Ba4AgZn (P4/mmm) was studied in r2SCAN+SOC, where its atomic volume equals 44.0 Å^3/atom.

SrRhFeB2 (I-4m2) was studied in HISS (remark: doubtful: a missing or small moment may come from starting with too little spin, or none), where its atomic volume equals 15.3 Å^3/atom.

LaScNiCu (Amm2) was studied in PET-OMat-S (machine-learned potential), where its atomic volume equals 20.5 Å^3/atom.

HfPtZn (Cmcm) was studied in vdW-DF2, where its atomic volume equals 18.5 Å^3/atom.